| Formula | System | Theory | Remark | Result |
|---|---|---|---|---|
| amorphous HfO₂ film surface with an areal OH density of 6.7/nm² | reaction O-H* + HfCpCl3 → O-HfCl3* + CpH (HfCpCl3 = trichloro(cyclopentadienyl)hafnium) at a full inhibitor layer of bis(dimethylamino)dimethylsilane (bound by SiMe2(NMe2)2 + H* → SiC4H12N* + C2H7N; 1.7 per nm²), less one molecule per cell,, 1.19 nm² cell, gas at 10 Pa | transition-state theory on ωB97M-V//r2SCAN+rVV10 | not checked against measurements; a higher saddle may lie on the way; an unconfirmed saddle; includes a rearrangement of the surface; one patch of a glass that a learned potential made; other bonds change too; with estimated vibrations | log10 of the backward rate constant (s⁻¹) at 250 °C 6.2 |
| pristine Cu(111) | reaction HfCl4 → HfCl3* + Cl* at a full inhibitor layer of butanethiol (bound by BuSH → C4H9S* + ½ H2; 6.1 per nm²), 1.48 nm² cell, gas at 10 Pa | transition-state theory on r2SCAN+rVV10 | not checked against measurements; a higher saddle may lie on the way; a product has no bond to the surface, and might desorb; an inhibitor lifts off the surface, over an unknown barrier; includes a rearrangement of the surface; the inhibitors move aside, over an unknown barrier; with estimated vibrations | log10 of the backward rate constant (s⁻¹) at 250 °C -2.6 |
| pristine W(110) | reaction Hf(OiPr)4 → C12H27HfO4* + H* (by C-H scission; Hf(OiPr)4 = tetraisopropoxohafnium) at a full inhibitor layer of butanethiol (bound by BuSH → C4H9* + S* + ½ H2; 2.7 per nm²), less one molecule per cell,, 1.48 nm² cell, gas at 10 Pa | transition-state theory on optB88-vdW//r2SCAN+rVV10 | not checked against measurements; a higher saddle may lie on the way; an unconfirmed saddle; no path to this product was searched; the inhibitors move aside, over an unknown barrier; with estimated vibrations | log10 of the backward rate constant (s⁻¹) at 250 °C 1.2 |
| OH-covered Cu₂O(100) (5.6 bridging OH per nm²), a model for native Cu oxide | reaction C4H9S* + H2 → BuSH + H* at a full inhibitor layer of butanethiol (bound by BuSH + OH* → C4H9S* + H2O; 5.6 per nm²), 1.43 nm² cell, gas at 10 Pa | transition-state theory on r2SCAN+rVV10 | this method missed its lab check on layers' densities and losses; a higher saddle may lie on the way | log10 of the backward rate constant (s⁻¹) at 250 °C 7.7; base-10 logarithm of the reactive sticking coefficient, 250 °C -18.1 |
| amorphous Al₂O₃ film surface with an areal OH density of 7.2/nm² | reaction O-H* + SiH2Cl2 → O-SiH2Cl* + HCl, 1.11 nm² cell, gas at 10 Pa | transition-state theory on optB88-vdW//r2SCAN+rVV10 | r2SCAN+rVV10 missed its lab check on sticking probabilities; one patch of a glass that a learned potential made; other bonds change too; the saddle covers only part of the step; the slab has a lower form | log10 of the backward rate constant (s⁻¹) at 250 °C 7.3; base-10 logarithm of the reactive sticking coefficient, 250 °C 0.0 |
| amorphous Ta₂O₅ film surface with an areal OH density of 4.7/nm² | reaction O-H* + MoOCl4 → O-MoOCl3* + HCl, 1.27 nm² cell, gas at 10 Pa | transition-state theory on ωB97M-V//r2SCAN+rVV10 | r2SCAN+rVV10 missed its lab check on sticking probabilities; a lower path may exist; a proton moves first, over the path's highest saddle; one patch of a glass that a learned potential made; other bonds change too; the slab has a lower form | log10 of the backward rate constant (s⁻¹) at 250 °C 5.7; base-10 logarithm of the reactive sticking coefficient, 250 °C 0.0 |
| pristine Ru(0001) | reaction C2H5O* + H2O → EtOH + OH* at a full inhibitor layer of ethanol (bound by EtOH → C2H5O* + ½ H2; 5.7 per nm²), 1.57 nm² cell, gas at 10 Pa | transition-state theory on optB88-vdW//r2SCAN+rVV10 | r2SCAN+rVV10 missed its lab check on layers' densities and losses; a barrierless path may exist | log10 of the backward rate constant (s⁻¹) at 250 °C 12.8; base-10 logarithm of the reactive sticking coefficient, 250 °C -2.8 |
| amorphous TiO2 with 4.1 OH per nm² | reaction [C6H6N]* + MoCl5 → Cl* + [C6H6N]MoCl4 at a full inhibitor layer of aniline (bound by aniline + OH* → C6H6N* + H2O; 2.7 per nm²), 1.46 nm² cell, gas at 10 Pa | transition-state theory on HSE06-D3(BJ)//r2SCAN+rVV10 | not checked against measurements; from a constrained structure, not a true saddle; in the adsorbed product the ligand only bridges to the surface; one patch of a glass that a learned potential made; the products lie above the transition state; with estimated vibrations | log10 of the backward rate constant (s⁻¹) at 400 °C 11.6 |
| pristine Mo(110) | reaction MoOCl4 → MoOCl3* + Cl* at a full inhibitor layer of acetylacetone (enol) (bound by Hacac → C5H7O2* + ½ H2; 3.3 per nm²), 1.54 nm² cell, gas at 10 Pa | transition-state theory on r2SCAN+rVV10 | not checked against measurements; a product has no bond to the surface, and might desorb; an unconfirmed saddle; each molecule is taken to wait as the bound ion; with estimated vibrations | log10 of the backward rate constant (s⁻¹) at 400 °C 7.6 |
| TiN (100), bare | reaction MoO2Cl2 → MoO2Cl* + Cl* at a full inhibitor layer of acetylacetone (enol) (bound by Hacac → C5H7O2* + ½ H2; 3.4 per nm²), less one molecule per cell,, 1.78 nm² cell, gas at 10 Pa | transition-state theory on r2SCAN+rVV10 | not checked against measurements; from a constrained structure, not a true saddle; its electronic state is in doubt; the rate leaves out the wait in a deeper state, so may be far too fast; the top may be a constrained point on the way into the layer; with estimated vibrations | log10 of the backward rate constant (s⁻¹) at 400 °C -7.1; base-10 logarithm of the reactive sticking coefficient, 400 °C 0.0 |
| pristine Pt(111) | reaction [C2H3O2]* + MoCl5 → Cl* + [C2H3O2]MoCl4* at a full inhibitor layer of acetic acid (bound by AcOH → C2H3O2* + ½ H2; 7.2 per nm²), 1.67 nm² cell, gas at 10 Pa | transition-state theory on optB88-vdW//r2SCAN+rVV10 | not checked against measurements; a product has no bond to the surface, and might desorb; an unconfirmed saddle; each molecule is taken to wait as the bound ion; with estimated vibrations | log10 of the backward rate constant (s⁻¹) at 400 °C -7.5 |
| clean TiSi₂(001) with the C54 structure | reaction Hf(NMe2)4 → C8H23HfN4* + H* (by C-H scission; Hf(NMe2)4 = tetrakis(dimethylamido)hafnium) at a full inhibitor layer of butanal (bound by butanal → C4H7O* + H*; 3.8 per nm²), less one molecule per cell,, 1.57 nm² cell, gas at 10 Pa | transition-state theory on optB88-vdW//r2SCAN+rVV10 | not checked against measurements; a product has no bond to the surface, and might desorb; the inhibitors move aside, over an unknown barrier; the slab has a lower form; with estimated vibrations | log10 of the backward rate constant (s⁻¹) at 250 °C 10.3 |
| a-Si₃N₄ with an areal density of 4.3 per nm² for NH₂ and 4.3 per nm² for NH | reaction NH2* + aniline → NHPh* + NH3, 1.16 nm² cell, gas at 10 Pa | transition-state theory on HSE06-D3(BJ)//r2SCAN+rVV10 | r2SCAN+rVV10 missed its lab check on sticking probabilities; its edge-sharing tetrahedra may be unusually reactive; one patch of a glass that a learned potential made; the slab has a lower form; with estimated vibrations | log10 of the backward rate constant (s⁻¹) at 250 °C -3.8; base-10 logarithm of the reactive sticking coefficient, 250 °C -14.3 |
| bare NiSi(010) surface, indexed in Pnma with b as the shortest axis | reaction Ru(tmm)(CO)3 → Ru(tmm)(CO)2* + CO* (with further changes of bonds; Ru(tmm)(CO)3 = tricarbonyl(trimethylenemethane)ruthenium), 1.13 nm² cell, gas at 10 Pa | transition-state theory on optB88-vdW//r2SCAN+rVV10 | r2SCAN+rVV10 missed its lab check on sticking probabilities; a lower, reacted state exists; other bonds change too; the slab has a lower form | log10 of the backward rate constant (s⁻¹) at 250 °C 7.0 |
| dimerized Si(100)-(2×1) surface saturated with one H atom per dimer atom | reaction Si-H* + Ru(cymene)(chd) → Si-Ru(cymene)(chd·H)* (Ru(cymene)(chd) = (1,3-cyclohexadiene)(p-cymene)ruthenium), 1.18 nm² cell, gas at 10 Pa | transition-state theory on HSE06-D3(BJ)//r2SCAN+rVV10 | r2SCAN+rVV10 missed its lab check on sticking probabilities; a lower path may exist; the path runs on past a lower product; the saddle covers only part of the step; with estimated vibrations | log10 of the backward rate constant (s⁻¹) at 250 °C -3.4 |
| amorphous MoO₃ with 4.1 OH/nm² (model of the native oxide on Mo) | reaction [C4H9O3P]H* + MoO2Cl2 → [C4H9O3P]MoO2Cl* + HCl at a full inhibitor layer of butylphosphonic acid (bound by BuPO3H2 + OH* → PC4H10O3* + H2O; 3.4 per nm²), 1.46 nm² cell, gas at 10 Pa | transition-state theory on r2SCAN+rVV10 | not checked against measurements; a chelated product may be lower; from a constrained structure, not a true saddle; one patch of a glass that a learned potential made; with estimated vibrations | log10 of the backward rate constant (s⁻¹) at 400 °C 11.9 |